Calculated properties

HISS + transition-state theory with a kT/h prefactor gives a dangling bond on an N atom bonded to two Si atoms close to the interface of nitrided SiO$_2$ with Si(001) (1.9 Å into the amorphous SiO2 from interface 2, total charge 0, reaction: N-H → bare N + H on a nearby anion) (remark: one path at one site in one model; not checked against measurements) a log10 of the zero-point-corrected forward rate per second (at 125 °C) of -27.7, a log10 of the zero-point-corrected forward rate per second (at 400 °C) of -10.9, a log10 of the zero-point-corrected reverse rate per second (at 125 °C) of 5.8 and a log10 of the zero-point-corrected reverse rate per second (at 400 °C) of 8.9.